Computed values

r2SCAN+rVV10 gives cesium mercury neptunium sulfide (Cs2HgNp3S8) (space group R3m, #160) a magnetic moment at the Np site of 2.56 μB.
r2SCAN meta-GGA predicts that iron cobalt gold nitride (Fe2CoAuN) (space group P4/mmm, #123) has a magnetic moment at the Fe site of 2.64 μB, a magnetic moment at the Co site of 1.59 μB and a magnetic moment at the Au site of 0.09 μB.
r2SCAN meta-GGA gives iron cobalt gallium silicide (Fe4Co8GaSi3) (space group R-3m, #166) a magnetic moment at the Ga site of -0.04 μB.
r2SCAN meta-GGA gives C14 W2Ni3Si a magnetic moment at the W site of 0.12 μB and a magnetic moment at the Ni site of 0.46 μB.
r2SCAN meta-GGA gives Sc3TaCo4 intermetallic (space group P4/mmm, #123) a magnetic moment at the Ta site of -0.17 μB.
r2SCAN+U predicts that NaBaFeCmO6 (space group F-43m, #216) has a magnetic moment at the Fe site of 3.66 μB, a Cm local moment mCm of 4.88 μB and a magnetic moment at the O site of -0.07 μB.
r2SCAN+rVV10 predicts that Ba2NiIr intermetallic (space group R3m, #160) has a magnetic moment at the Ni site of 0.08 μB.
r2SCAN+U predicts that UGeCl6 (space group R-3) has a magnetic moment at the U site of 1.89 μB.
r2SCAN meta-GGA predicts that La5MgAl4 intermetallic (space group P4/mmm, #123) has a magnetic moment at the Mg site of 0.05 μB.
r2SCAN meta-GGA gives Yb2Ru3RhSi4 (space group P-4m2) a magnetic moment at the Yb site of 0.34 μB.
r2SCAN meta-GGA gives yttrium cobalt iridium silicide (Y2CoIr4Si3) (space group P-4m2, #115) a magnetic moment at the Y site of -0.05 μB and a magnetic moment at the Co site of 2.02 μB.
r2SCAN meta-GGA predicts that Hf4VFe5 (space group P4/mmm) has a magnetic moment at the V site of -1.73 μB.
r2SCAN+U+rVV10 gives cesium barium vanadium chloride (CsBa2VCl8) (space group P2/m, #10) a magnetic moment at the V site of 1.74 μB.
r2SCAN+rVV10 predicts that thallium indium protactinium selenide (TlIn2PaSe4) (space group P2/m, #10) has a magnetic moment at the Pa site of 0.67 μB.
r2SCAN meta-GGA gives CaY3Ru intermetallic (space group C2/m, #12) a magnetic moment at the Ca site of 0.10 μB.
r2SCAN meta-GGA gives Y3Fe8Ni (space group R-3m) a magnetic moment at the Ni site of 0.65 μB.